Compound & Symmetry & Case & Theory & Result \\
\hline
CCl₃F₃Si & C2/m & uniaxially strained by +0.8% along [100] & r²SCAN+D3(BJ) & theoretical minimum direct band gap 6.841 eV \\
K₂S₃ & Cmc2₁ & - & MVS & theoretical minimum direct band gap 1.869 eV \\
Ga₂B₃N₅ & Cm & -1.5% biaxial strain parallel to (010) & hybrid DFT (HSE06) & theoretical minimum direct band gap 5.237 eV; E_strained − E_unstrained 9.027 meV atom⁻¹; direction-averaged in-plane stress σ_ip (positive for tension) -12.03 GPa \\
Al₄P₃Sb & P4̄m2 & - & DD-RSH-CAM & theoretical minimum direct band gap 1.527 eV \\